- amorphous indium gallium zinc oxide with an atomic ratio of In:Ga:Zn = 1:1:2, O atom (bonded to 1 In, 1 Ga and 1 Zn; 2.85 Å from the defect) at an O vacancy holding one H (charge +1; as H on metal; the missing O was bonded to 1 In, 1 Ga and 1 Zn; nearest metals Ga at 1.6 Å, In at 2.1 Å, Zn at 2.4 Å, Zn at 3.2 Å and Zn at 3.3 Å): LAK on r2SCAN geometries (remark: such values missed their lab check; a learned potential made the glass) ¹⁷O quadrupole coupling C_Q (eQV_zz/h) 5.31 MHz
- the gas-phase reaction Hf(CH3)2Cp2 + cyclo[NHSiH2NHSiH2] → Hf(cyclo[NSiH2NHSiH2])(CH3)2Cp + CpH, second reactant: a molecular model of a silazane ring of two Si; surface modeled: silicon nitride: transition-state theory with Eckart tunneling on ωB97M-V//ωB97X-D3(BJ) (remark: not checked against measurements; a structure keeps a stray imaginary mode) log10 k_HPL at 100 °C (k in cm³/molecule/s) -32.7, log10 k_HPL at 200 °C (k in cm³/molecule/s) -29.1, log10 k_HPL at 300 °C (k in cm³/molecule/s) -26.7, log10 k_HPL at 400 °C (k in cm³/molecule/s) -25.0
- chlorinated monoclinic HfO2(-111) surface with 2.3 terminal and 6.9 bridging Cl atoms per nm², HfCl4 adsorbed, lateral cell area: 1.31 nm²: HSE06-D3(BJ)//r2SCAN+rVV10 (remark: not checked against measurements; includes the strain of a crowded layer) molecular E_ads, negative for exothermic adsorption -0.78 eV
- TiCpCl3 adsorbed on Si-terminated TiSi(210) (axes b < c < a): r2SCAN+rVV10//rev-vdW-DF2 (remark: the same calculation in rev-vdW-DF2 missed its lab check on binding energies) harmonic Gibbs free energy of adsorption at 10 Pa and 200 °C -0.65 eV, harmonic Gibbs free energy of adsorption at 10 Pa and 300 °C -0.36 eV, harmonic Gibbs free energy of adsorption at 10 Pa and 400 °C -0.07 eV
- an isolated pair of neutral H and Na atoms, lowest electronic state found, spin-unrestricted: scalar-relativistic r2SCAN number of spin-up minus spin-down electrons with the atoms 0.25 Å apart 0.00, number of spin-up minus spin-down electrons with the atoms 0.3 Å apart 0.00, number of spin-up minus spin-down electrons with the atoms 0.35 Å apart 0.00, number of spin-up minus spin-down electrons with the atoms 0.4 Å apart 0.00, number of spin-up minus spin-down electrons with the atoms 0.45 Å apart 0.00, number of spin-up minus spin-down electrons with the atoms 0.5 Å apart 0.00
- nitrogen substituted on the oxygen site at the 180° domain wall on (110) in ferroelectric Pca2_1 Hf0.5Zr0.5O2, with the tetragonal pattern reversed and the polar layers in register, cations ordered in planes that alternate along c, charge -1, defect at (0.25, 0.25, 0.25) of the non-polar parent's cell, 4-fold O site, one defect per 74 Å² of wall: PBEsol on r2SCAN+rVV10 geometries (remark: not checked against measurements; uncorrected for its images' field, which can attract the wall) binding energy between defect and domain wall, E_b > 0 for attraction -0.008 eV, absolute value of the defect energy difference between the two domains 0.024 eV
- amorphous indium gallium zinc oxide with an atomic ratio of In:Ga:Zn = 10:1:1, O atom (of a hydroxyl; neighbours In at 2.16 Å (which has 6 O), In at 2.16 Å (6 O), Zn at 2.39 Å (5 O); H at 0.985 Å; 0.98 Å from the defect) at interstitial H (charge +1; as a hydroxyl; nearest metals Zn at 2.2 Å, In at 2.5 Å, In at 2.6 Å, In at 2.7 Å and In at 2.9 Å), broadening = 1 eV, energy calibrated to expt. ZnO peak: r2SCAN with a full core hole (remark: such values missed their lab check; a learned potential made the glass) E_onset (O K-edge, σ = 0.25 Mb) 533.26 eV, spectral centroid E_c of the oxygen K-edge absorption in the range 528 to 548 eV 539.30 eV, X-ray absorption peak energy E_p (O K edge, 1st of 2 peaks) 537.9 eV, E_peak (O K-edge XAS, 2nd of 2 peaks) 540.3 eV
- non-crystalline TiSi2O6, reaction Ti-O + H2O → Ti-OH + H-O of one molecule with one Ti-O bond, one bond selected for low E_TS, r = 1.75 Å, CN(attacked Ti) = 4 O, CN(leaving O) = 2 Ti, θ(Ti–O–Ti) = 99°: rev-vdW-DF2 on r2SCAN+rVV10 geometries (remark: barely checked against measurements; a learned potential made the glass; other bonds change too; probably about 0.2 eV too low, to judge by coupled cluster on molecules; the search is unsure in glasses with a metal; the attacked bond doesn't fully break) transition-state energy above the molecule's lowest state beside the bond 1.02 eV